Computed values

TiHfCN (P4/mmm), uniaxial strain ε = +1.6% along [001] by PBEsol -> mean strain normal to the load axis -0.271 %
tetragonal barium peroxide, uniaxial strain ε = +3% along [110] by PBEsol -> mean strain normal to the load axis -0.608 %
wurtzite magnesium telluride, uniaxial strain ε = +2.4% along [0001] by PBE -> mean strain normal to the load axis -0.676 %
wurtzite InP (P63mc), -1% uniaxial strain along [0001] by r²SCAN -> mean strain normal to the load axis 0.223 %
h-boron nitride (P6<sub>3</sub>/mmc), uniaxial strain ε = +1% along [11-20] by rev-vdW-DF2 -> mean strain normal to the load axis -0.082 %
ordered In<sub>1.5</sub>Al<sub>0.5</sub>O<sub>3</sub> (R3), uniaxial strain ε = +1.5% along [1-100] by PBEsol -> mean strain normal to the load axis -0.501 %
SnPtSe<sub>4</sub> (P-3m1), uniaxial strain ε = +1.5% along [11-20] by PBE+D3(BJ) -> mean strain normal to the load axis -0.684 %
ordered In<sub>0.5</sub>Ga<sub>0.5</sub>Se (R3m), uniaxial strain ε = +2.4% along [11-20] by PBE+D3(BJ) -> mean strain normal to the load axis -0.649 %